{"formula": "PtMg2", "sg": "Fm-3m, #225", "xc": "revPBE", "lowest optical phonon at the zone centre (negative if imaginary) [cm⁻¹]": 187.4}
{"formula": "PbMg3S2Se2", "sg": "Cmmm, #65", "xc": "GGA-PBEsol", "lowest optical phonon at the zone centre (negative if imaginary) [cm⁻¹]": 57.39, "mean electronic relative permittivity": 8.298, "long-wavelength refractive index (mean over directions)": 2.881}
{"formula": "B1 zinc(II) oxide", "case": "ε_biax = +1% in the (001) plane, all other strains zero", "xc": "r²SCAN+D3(BJ)-ATM", "lowest optical phonon at the zone centre (negative if imaginary) [cm⁻¹]": 215.2}
{"formula": "AsTaCl8", "sg": "P2, #3", "xc": "PBE+D3(BJ)", "lowest optical phonon at the zone centre (negative if imaginary) [cm⁻¹]": -32.68}
{"formula": "Co6MnO8", "sg": "Fm-3m, #225", "xc": "PET-OMat-S (machine-learned potential)", "remark": "not the ground state", "lowest optical phonon at the zone centre (negative if imaginary) [cm⁻¹]": 112.9}
{"formula": "Mg4PBr5", "sg": "P-62m", "case": "on the lattice of Mg4PCl5", "xc": "PET-OMAD-S (machine-learned potential)", "lowest optical phonon at the zone centre (negative if imaginary) [cm⁻¹]": 29.01}
{"formula": "PdTe2", "case": "sheet", "xc": "optB88-vdW", "lowest optical phonon at the zone centre (negative if imaginary) [cm⁻¹]": 60.81}
{"formula": "silicon dioxide (SiO2)", "sg": "I41/amd, #141", "experiment": "SiO2 (low-temperature quartz, P3121): refractive index = 1.547 (at 589 nm, mean index); SiO2 (phase not stated): electronic permittivity = 2.3 (from n squared); SiO2 (quartz, P3121): size of the birefringence = 0.009 (approximate value)", "xc": "GGA-PBE", "lowest optical phonon at the zone centre (negative if imaginary) [cm⁻¹]": 332.6, "mean electronic relative permittivity": 3.256, "long-wavelength refractive index (mean over directions)": 1.804, "birefringence (extraordinary less ordinary index)": 0.017}
{"formula": "PdIn", "sg": "Pm-3m, #221", "case": "+2% biaxial strain parallel to (001)", "xc": "PET-MAD-S 1.6 (machine-learned potential)", "lowest optical phonon at the zone centre (negative if imaginary) [cm⁻¹]": 125.0}
{"formula": "ZnSnSSe", "sg": "P3m1", "xc": "GGA-PBEsol", "lowest optical phonon at the zone centre (negative if imaginary) [cm⁻¹]": 38.03}
{"formula": "Pb2CdS2Se", "sg": "P3m1, #156", "xc": "PET-OMAD-S (machine-learned potential)", "lowest optical phonon at the zone centre (negative if imaginary) [cm⁻¹]": 46.72}
{"formula": "WS2", "case": "sheet, +2% biaxial strain in its plane", "xc": "revPBE", "lowest optical phonon at the zone centre (negative if imaginary) [cm⁻¹]": 277.6}
{"formula": "LuGaO3", "sg": "P3m1", "case": "-1.2% biaxial strain in the (0001) plane", "xc": "GGA-PBEsol", "lowest optical phonon at the zone centre (negative if imaginary) [cm⁻¹]": 87.62, "mean electronic relative permittivity": 4.508, "long-wavelength refractive index (mean over directions)": 2.123}
{"formula": "Ni3Sb", "sg": "P63/mmc, #194", "case": "ε_biax = +1.5% in the (0001) plane, all other strains zero", "xc": "PET-OMAD-S (machine-learned potential)", "lowest optical phonon at the zone centre (negative if imaginary) [cm⁻¹]": 99.55}
{"formula": "ordered HgSe0.5Te0.5", "sg": "R3m, #160", "case": "lattice parameters set to Cd2SeTe values", "xc": "GGA-PBEsol", "lowest optical phonon at the zone centre (negative if imaginary) [cm⁻¹]": 17.05}
{"formula": "ordered Sn0.25Si0.75", "sg": "R-3m, #166", "case": "lattice parameters set to GeSi3 values", "xc": "GFN1-xTB (tight binding)", "lowest optical phonon at the zone centre (negative if imaginary) [cm⁻¹]": -65.85}